Computed values

| compound | system | functional | remark | result |
|---|---|---|---|---|
| thermal ALD of ZrSi2 on Si-terminated ZrSi2(021) (axes c < a < b) from ZrCpCl3, then SiH4 | doses: 10 Pa for 2 s then 100 Pa for 10 s, with 5 s purges | a mean-field microkinetic model on RPBE//rev-vdW-DF2 (worse than guessing on published processes) | this model missed its lab check; the model has no sink for the precursor's carbon, so any that stays limits growth; no growth of ZrSi2; that may be false, as this functional puts deposition too far uphill | net Si gain per ALD cycle at a substrate temperature of 100 °C 0.00 atoms/nm²; net Zr gain per ALD cycle at a substrate temperature of 100 °C 0.00 atoms/nm²; net Si gain per ALD cycle at a substrate temperature of 200 °C 0.00 atoms/nm²; net Zr gain per ALD cycle at a substrate temperature of 200 °C 0.00 atoms/nm²; net Si gain per ALD cycle at a substrate temperature of 300 °C 0.0059 atoms/nm²; net Zr gain per ALD cycle at a substrate temperature of 300 °C 0.00 atoms/nm² |
| TiSi grown by three-step thermal ALD on Si-terminated TiSi(210) (indexed with b < c < a) from Ti(C$_6$H$_6$)$_2$, SiCl$_4$ and H$_2$ in that order | doses: 10 Pa for 2 s then 100 Pa for 10 s then 100 Pa for 10 s, with 5 s purges | a mean-field microkinetic model on optB88-vdW//rev-vdW-DF2 (worse than guessing on published processes) | this model missed its lab check; the model has no sink for the precursor's carbon, so any that stays limits growth; some by-products' volatility is assumed; self-limited growth; the deposit may be partly another silicide or the metal | net Si gain per ALD cycle at a substrate temperature of 400 °C 1.2 atoms/nm²; net Ti gain per ALD cycle at a substrate temperature of 400 °C 1.5 atoms/nm² |